| Compound | Symmetry | System | Functional | Result |
|---|---|---|---|---|
| Hf₄CN₃ (210) | Pm3̄m | half a layer of Hf₂N₂ termination above Hf₂CN | r2SCAN | mean surface excess energy per unit area 2.60 J/m^2; half the trace of the mean surface stress tensor (tensile positive) 2.4 N/m |
| CuPt-ordered InGaP2 | R3m | (10-11) surface, ending in P over In and, on the other side, ending in Ga over P | r2SCAN | mean surface excess energy per unit area 0.93 J/m^2; half the trace of the mean surface stress tensor (tensile positive) 0.5 N/m |
| ordered TiGe₀.₂₅Si₁.₇₅ (101) | I2₁2₁2₁ | half a layer of Ti termination above Si and Ge | r2SCAN | mean surface excess energy per unit area 1.92 J/m^2; half the trace of the mean surface stress tensor (tensile positive) 0.8 N/m |
| Ag₂MgInF₇ (110) | Imma | half a layer of F termination above F and 2 F | r2SCAN | mean surface excess energy per unit area 0.54 J/m^2; occupied surface-state energy relative to the VBM 0.29 eV; half the trace of the mean surface stress tensor (tensile positive) 1.1 N/m |
| MgZn2Te3 | Cc | (010) surface, ending in ZnTe over ZnTe and, on the other side, ending in MgZnTe2 over MgZnTe2 | r2SCAN+rVV10 | mean surface excess energy per unit area 0.44 J/m^2; half the trace of the mean surface stress tensor (tensile positive) 0.3 N/m |
| ordered Ba₀.₅Sr₀.₅CuO₂ (001) | Amm2 | O termination above Sr and, on the other side, O termination above Ba | r2SCAN | mean surface excess energy per unit area 0.59 J/m^2; half the trace of the mean surface stress tensor (tensile positive) 1.8 N/m |
| CoIrZn₆ (010) | Pmm2 | 0.5 Zn (out of 2 Zn) termination above CoZn, 2 Zn and IrZn and, on the other side, 1.5 Zn (out of 2 Zn) termination above IrZn | r2SCAN | mean surface excess energy per unit area 1.44 J/m^2; half the trace of the mean surface stress tensor (tensile positive) 1.7 N/m |
| InTe (0001) | R3m | Te termination above In | r2SCAN+rVV10 | mean surface excess energy per unit area 0.12 J/m^2; cleavage energy E_cl 15.1 meV Å⁻²; half the trace of the mean surface stress tensor (tensile positive) 0.1 N/m |
| Ti₄Al₂CN (101̄1) | P3̄m1 | Ti termination above C and, on the other side, Al termination above Ti and N | r2SCAN | mean surface excess energy per unit area 2.16 J/m^2; half the trace of the mean surface stress tensor (tensile positive) 1.5 N/m |
| Sr₃Fe₂RuO₉ (101̄0) | P3̄m1 | half a layer of O termination above SrFeO | r2SCAN | mean surface excess energy per unit area 1.00 J/m^2; half the trace of the mean surface stress tensor (tensile positive) 0.5 N/m |
| Mg₂Ni₃Ga (011̄2) | R3̄m | NiGa termination above Mg and, on the other side, Mg termination above 2 Ni | r2SCAN | mean surface excess energy per unit area 1.72 J/m^2; half the trace of the mean surface stress tensor (tensile positive) 1.5 N/m |
| Tm₂Mo₂C₃ (100) | C2/m | C termination above Tm and, on the other side, Tm termination above Mo | r2SCAN | mean surface excess energy per unit area 2.57 J/m^2; half the trace of the mean surface stress tensor (tensile positive) 0.0 N/m |
| TaRuPd₂ (001) | P4/mmm | TaRu termination above 2 Pd and, on the other side, 2 Pd termination above TaRu | r2SCAN | mean surface excess energy per unit area 2.42 J/m^2; half the trace of the mean surface stress tensor (tensile positive) 2.2 N/m |
| Er₃FeSi₃ (001) | C2/m | Er termination above Si and, on the other side, ErSi termination above ErSi | r2SCAN | mean surface excess energy per unit area 1.34 J/m^2; half the trace of the mean surface stress tensor (tensile positive) 1.8 N/m |
| Mg₄RhIrGe₂ (101̄1) | P6̄m2 | half a layer of Mg termination above Mg, MgGe and Ir and, on the other side, half a layer of Mg termination above MgGe and Rh | r2SCAN | mean surface excess energy per unit area 1.30 J/m^2; half the trace of the mean surface stress tensor (tensile positive) 1.4 N/m |
| MoMn2B4 | Immm | (011) surface, ending in Mn over B and, on the other side, ending in Mo over Mn | r2SCAN | mean surface excess energy per unit area 2.88 J/m^2; half the trace of the mean surface stress tensor (tensile positive) 0.7 N/m |